{"formula": "amorphous SiO2 surface with 4.1 OH groups per nm²", "case": "band of the Si-O stretch of OH bonded to Si (mixed with the motion of the slab's own bonds; the lower in wavenumber of 2 such; one mode per cell) at the reacting site before the step O-SiHCl2* + H2O → O-SiHCl(OH)* + HCl (earlier: SiHCl3 binds at O-H and loses Cl as HCl), 1.5 nm² surface cell", "xc": "PBEsol", "remark": "such values missed their lab check in r2SCAN+rVV10; one small patch, and a learned potential made the glass", "ν̃_harm [1/cm]": 919}
{"formula": "diamond cubic Si", "case": "C–Ga defect pair (C_Si–Ga_Si), charge -1, C3v symmetry, local vibrational mode: the 2nd highest of 2", "xc": "r2SCAN", "ν_harm [1/cm]": 541, "harmonic vibrational frequency (64-site supercell, single k-point) [1/cm]": 542, "harmonic frequency with ¹³C substituted for ¹²C at the defect C atom [1/cm]": 527}
{"formula": "NH2/NH-terminated β-Si3N4(0001) (6.0 NH2 nm⁻², 6.0 NH nm⁻²)", "case": "band of the wag of NH2 bonded to Hf and Si (one mode per cell) at the reacting site after the step N-H* + Hf(NEtMe)4 → N-Hf(NEtMe)3* + HNEtMe, 1.5 nm² surface cell", "xc": "r²SCAN+rVV10", "remark": "such values missed their lab check in r2SCAN+rVV10; the product may have lower forms", "ν̃_harm [1/cm]": 834}
{"formula": "AlN(10-10) with NH2 and H coadsorbed one per site on all first-layer Al and N atoms respectively", "case": "gain peak (mostly the antisymmetric N-C stretch of CH3 bonded to N) in the infrared difference spectrum (after less before, reacting groups only, field normal to the surface, 20 cm-1 line width) of the step N-H* + Hf(NMe2)4 → N-Hf(NMe2)3* + HNMe2, 0.9 nm² surface cell", "xc": "r²SCAN+rVV10", "remark": "noisy force constants; the product may have lower forms", "ν̃_harm [1/cm]": 1163}
{"formula": "hydroxylated m-HfO2(-111) surface (OH coverage: 2.3 nm⁻² terminal, 2.3 nm⁻² bridging)", "case": "band of the O-H stretch of hydrogen-bonded OH bonded to two Hf (the higher in wavenumber of 2 such; one mode per cell) at the reacting site after the step O-H* + WF6 → O-WF5* + HF, 1.3 nm² surface cell", "xc": "PBEsol", "remark": "such values missed their lab check in r2SCAN+rVV10; the product may have lower forms", "ν̃_harm [1/cm]": 3344}
{"formula": "alpha-Al2O3", "sg": "R-3c", "case": "C–O defect pair (C_Al–O_i), charge -3, C1 symmetry, local vibrational mode: the 2nd highest of 3, mainly a stretch of O-C", "xc": "RPBE at r²SCAN's lattice", "remark": "its lab check passed, but had no case like this", "ν_harm [1/cm]": 1527}